Simulation summary

Q: What does r²SCAN+rVV10 give for triclinic Cs6NaPb5Br18 [P-1]?
A: The mass per unit volume is 4.77 g cm⁻³, the signed distance to the hull of all other phases (positive above) is 22 meV atom⁻¹, the crystal binding energy relative to isolated atoms is 3.08 eV/atom and the density of states at the Fermi energy is 0.20 per eV per atom.

Q: What does DFT (r2SCAN) give for monoclinic Dy12Ti2Si10O41 [C2/m]?
A: The mass per unit volume is 5.69 g cm⁻³ and the signed distance to the hull of all other phases (positive above) is 41 meV atom⁻¹.

Q: What does DFT (r2SCAN) give for LaPd3Si [P4/nmm]?
A: The mass per unit volume is 8.60 g cm⁻³, the signed distance to the hull of all other phases (positive above) is 18 meV atom⁻¹, the crystal binding energy relative to isolated atoms is 5.08 eV/atom and the density of states at the Fermi energy is 0.43 per eV per atom.

Q: What does r²SCAN+rVV10 give for orthorhombic Na5Mg10In4GaTe20 [Pmn2_1]?
A: The mass per unit volume is 4.06 g cm⁻³, the signed distance to the hull of all other phases (positive above) is 23 meV atom⁻¹ and the crystal binding energy relative to isolated atoms is 3.03 eV/atom.

Q: What does revTPSS give for SmAl4C3N [C2/m]?
A: The mass per unit volume is 4.63 g cm⁻³.

Task: estimate the DFT (r2SCAN) result for tetragonal Ta3NbHg [P4/nmm] (nonmagnetic calculation).
Answer: mass per unit volume 14.87 g cm⁻³, crystal binding energy relative to isolated atoms 6.08 eV/atom and density of states at the Fermi energy 0.757 per eV per atom

Task: estimate the DFT (r2SCAN) result for orthorhombic La2Rh [Pnma].
Answer: mass per unit volume 6.41 g cm⁻³, signed distance to the hull of all other phases (positive above) 22 meV atom⁻¹, crystal binding energy relative to isolated atoms 5.03 eV/atom and density of states at the Fermi energy 0.79 per eV per atom

Q: What does DFT (r2SCAN) give for monoclinic Ba2LaSbO6 [C2/m]?
A: The mass per unit volume is 6.49 g cm⁻³, the signed distance to the hull of all other phases (positive above) is -78 meV atom⁻¹ and the crystal binding energy relative to isolated atoms is 5.62 eV/atom.

Task: estimate the r²SCAN+rVV10 result for hexagonal Al3SbTe3 [P6_3mc].
Answer: mass per unit volume 4.48 g cm⁻³ and crystal binding energy relative to isolated atoms 3.46 eV/atom

Task: estimate the DFT (r2SCAN) result for monoclinic CoNi3Pt2 [C2/m].
Answer: mass per unit volume 13.83 g cm⁻³, signed distance to the hull of all other phases (positive above) 93 meV atom⁻¹, crystal binding energy relative to isolated atoms 5.03 eV/atom and density of states at the Fermi energy 0.90 per eV per atom

Q: What does DFT (r2SCAN) give for Ba3Ag2O5 [Pbca]?
A: The mass per unit volume is 6.62 g cm⁻³, the signed distance to the hull of all other phases (positive above) is 27 meV atom⁻¹ and the crystal binding energy relative to isolated atoms is 4.45 eV/atom.

Q: What does r²SCAN+U give for monoclinic GeMo2O5 [C2/c]?
A: The mass per unit volume is 6.34 g cm⁻³ and the signed distance to the hull of all other phases (positive above) is 67 meV atom⁻¹.